r2SCAN+rVV10 gives ULa₂K₂Se₆ [C2/m, No. 12] an electron effective mass for density of states calculations of 12 m₀, a 300 K effective density of conduction-band states NC of 1.1e+21 per cm³, a splitting between the lowest CB and the next like-spin CB of 0.15 eV, a m*_DOS,h of 18 m₀, a Nv at 300 K of 1.9e+21 per cm³ and a spacing between the uppermost valence band and the next one of like spin of 0.00 eV.
DFT-r2SCAN gives RhMgCa₂Sr [P4/mmm, No. 123] a ρλ figure of merit along the worst transport axis of 26.0 ×10⁻¹⁶ Ω m² and a transport spin polarization of -11 %.
r2SCAN+rVV10 gives La₆S₅ [C2/m, No. 12] a shear modulus of elasticity of 37.3 GPa, an E-modulus of 95.6 GPa, a transverse contraction ratio of 0.28, a D_calc of 5.49 g/cm^3, an incompressibility K of 72.9 GPa and a universal anisotropy index (5G_V/GR + KV/KR − 6) of 1.3.
r2SCAN+U gives MoInBa₂O₆ [R3̄m, No. 166] a Nv at 300 K of 3.5e+20 per cm³, a spacing between the uppermost valence band and the next one of like spin of 0.39 eV and an E_VBM − E_VBM(opposite spin) of 1.93 eV.
DFT-r2SCAN gives Mg3Pd12Sn [P4/mmm] a density of electronic states at εF of 0.78 per eV per atom.
r2SCAN+U gives RbCu2H3Se2O10 [C2/m] a net magnetization of 0.11 T.
DFT-r2SCAN predicts that W₃Ti₂ [R3̄m, No. 166] has a ΔEf of -0.04 eV atom⁻¹.
DFT-HSE06 predicts that Rb2K3InPb8 [R-3m] has a calculated bandgap energy of 0.22 eV.